Calculated properties

Calculations on YNiZn₃ (space group P2₁/m, No. 11) with r2SCAN yield a real relative permittivity (n² − k²) at 633 nm of -11 and an imaginary part of the relative permittivity at 633 nm of 14.
Calculations on TiVGeC (space group P6₃mc, No. 186) with r2SCAN yield a real relative permittivity (n² − k²) at 633 nm of 5.9 and an imaginary part of the relative permittivity at 633 nm of 17.
With r2SCAN, we obtain for Ta4AuZnC2 (space group P-6m2) a real relative permittivity (n² − k²) at 633 nm of 3.0 and an imaginary part of the relative permittivity at 633 nm of 19.
With r2SCAN+rVV10, we obtain for AuHg₃Br (space group R-3m, No. 166) a real relative permittivity (n² − k²) at 633 nm of 5.8 and an imaginary part of the relative permittivity at 633 nm of 9.7.